formula & case & functional & remark & result \\
\hline
CH$_2$C(C)C(CHC)CHCHCC* dissociation into CCHCCHCHCC* and CH$_2$CC* on Ru(10$\bar{1}$1) & - & harmonic transition-state theory on rev-vdW-DF2 & this method missed its lab check on barriers & lg(k$_{fwd}$/s⁻¹) at 200 °C 4.9; lg(k$_{fwd}$/s⁻¹) at 300 °C 6.2; lg(k$_{fwd}$/s⁻¹) at 400 °C 7.1; log10 k$_b$ (s⁻¹ per site, unit coverages) at 300 °C 1.4 \\
*CH$_2$ → *CH + *H on Ir(111) predosed with iodine to 5.8 atoms nm⁻² & surface cell area 1.03 nm² & harmonic transition-state theory on optB88-vdW//rev-vdW-DF2 & the same calculation in rev-vdW-DF2 missed its lab check on clean surfaces' barriers; an adsorbed state may be short-lived; the saddle is mainly another motion than the bond's breaking & lg(k$_{fwd}$/s⁻¹) at 200 °C 11.6; lg(k$_{fwd}$/s⁻¹) at 300 °C 11.8; lg(k$_{fwd}$/s⁻¹) at 400 °C 12.0 \\